Simulation summary

An O atom (bonded to 1 Ga and 2 Zn; to 1 In, 1 Ga and 1 Zn without the defect; 3.83 Å from the defect) at an O vacancy holding one H (charge -1; as H on metal; the missing O was bonded to 1 In and 2 Ga; nearest metals Ga at 1.5 Å, Zn at 1.6 Å, Zn at 2.3 Å, Ga at 2.5 Å and Ga at 3.0 Å) in InGaZnO<sub>4</sub> with an amorphous structure was studied in r²SCAN (remark: not checked against measurements; a learned potential made the glass; metals trap two of the electrons, and in HSE06 such forms are almost never as stable as charge +1; without the cell's charged background, about 0.2 eV higher per unit of positive charge; with the core hole its sign may differ), where its initial-state O 1s binding energy relative to the average for oxygen in the defect-free film equals -0.53 eV and its initial-state contribution to the O 1s binding energy shift, referenced to the same atom with no defect present equals 0.20 eV.
An O atom (bonded to 1 Ga and 3 Zn; 2.70 Å from the defect) at an O vacancy (charge 0; the missing O was bonded to 1 In and 2 Ga; nearest metals Ga at 1.6 Å, Ga at 1.6 Å, In at 2.7 Å, Ga at 3.2 Å and Zn at 3.3 Å) in amorphous multicomponent oxide with In, Ga and Zn cations in a mole ratio of 2:1:2 was studied in r²SCAN (remark: not checked against measurements; a learned potential made the glass; with the core hole its sign may differ), where its initial-state O 1s binding energy relative to the average for oxygen in the defect-free film equals 0.54 eV and its initial-state contribution to the O 1s binding energy shift, referenced to the same atom with no defect present equals 0.02 eV.